Calculated properties

Within DFT-r2SCAN, MgPtSn (P6_3mc, hexagonal) is found to have an imaginary part of the interband dielectric function averaged over 800–2500 nm of 19.6, a ⟨σ_abs⟩/V over the 700–1350 nm band for a small sphere in H₂O of 4.2 μm² per μm³ and a ⟨σ_abs⟩/V over the 400–700 nm band for a small sphere in H₂O of 24.1 μm² per μm³.